Within r²SCAN, Ta2Rh2Cu2Ni3Pt3 (R3m) (1 + 1 superlattice) is found to have an atomic volume of 14 A^3/atom.